Computed values

MACE-MPA-0 (machine-learned potential) gives HfSi2N4 in R3m (under biaxial strain of -1% in the (11-20) plane) an E_strained − E_unstrained of 1.733 meV per atom and an average of the two in-plane principal stresses (tension taken as positive) of -2.686 GPa.
DFT (r2SCAN) predicts that tetragonal platinum(II) sulfide (under biaxial strain of +1.5% in the (001) plane) has an E_strained − E_unstrained of 4.477 meV per atom and an average of the two in-plane principal stresses (tension taken as positive) of 2.542 GPa.
DFT-PBE predicts that ordered Rb0.5K0.5Cl in P4/mmm (uniaxial strain ∥ [001]: -0.8%) has an E_strained − E_unstrained of 0.343 meV per atom and a uniaxial stress (tension positive) of -0.344 GPa.
DFT-PBE predicts that YSc2InN4 in R3m (under biaxial strain of -0.75% in the (0001) plane) has an E_strained − E_unstrained of 1.910 meV per atom and an average of the two in-plane principal stresses (tension taken as positive) of -3.080 GPa.
PET-OMat-S+D3(BJ) (machine-learned potential) predicts that a freestanding sheet of bismuth telluride (uniaxially strained by +3% along a shortest lattice vector) has an E_strained − E_unstrained of 3.886 meV per atom and an in-plane uniaxial stress (+ tensile, − compressive) of 1.220 N/m.
MACE-MPA-0 (machine-learned potential) predicts that LaRhGe3 in I4mm (under biaxial strain of -1.5% in the (110) plane) has an E_strained − E_unstrained of 4.582 meV per atom and an average of the two in-plane principal stresses (tension taken as positive) of -2.442 GPa.
SevenNet-l3i5 (machine-learned potential) predicts that W2Mo5 in C2/m (uniaxial strain ∥ [001]: -0.5%) has an E_strained − E_unstrained of 0.193 meV per atom and a uniaxial stress (tension positive) of -0.773 GPa.
MACE-MPA-0 (machine-learned potential) predicts that NbV3O8 in Cmmm (under +3.38% shear between [001] and [010]) has an E_strained − E_unstrained of 3.279 meV per atom and a shearing stress of 2.864 GPa.